DFT-HSE06 gives Ag on Zr's site in monoclinic ZrO2 [P21/c] (charge +2, spin 1/2, about C1 symmetry, nucleus: O with 1 Ag at 2.10 Å and 3 Zr at 2.24 to 2.57 Å, 2.57 Å from the atom with the most spin) (remark: a lower, rearranged state exists) a p-orbital spin population in the atom's PAW sphere of 0.068 electrons. DFT-HSE06 gives the N-Ge pair (N_O–Ge_Ga) in monoclinic gallium(III) oxide (charge +1, spin 1/2, on the Ga site with 4 O at a mean 1.84 Å and the O site with 3 Ga at a mean 1.87 Å, about C1 symmetry, nucleus: O with 3 Ga at 1.84 to 1.94 Å, 2.93 Å from the atom with the most spin) a p-orbital spin population in the atom's PAW sphere of 0.023 electrons. DFT-HSE06 predicts that the Si-C pair (Si_Al–C_O) in alpha-aluminum oxide [R-3c, No. 167] (charge 0, spin 1/2, about C1 symmetry, nucleus: O with 4 Al at 1.85 to 1.97 Å, 2.74 Å from the atom with the most spin) has a p-orbital spin population in the atom's PAW sphere of 0.024 electrons. DFT-HSE06 predicts that Hf on Al's site next to Li on Al's site in wurtzite AlN [P63mc] (charge +1, spin 1, about Cs symmetry, nucleus: N with 3 Al at 1.89 to 1.91 Å and 1 Li at 2.14 Å, with the most spin, mean of 2 alike) has a p-orbital spin population in the atom's PAW sphere of 0.501 electrons.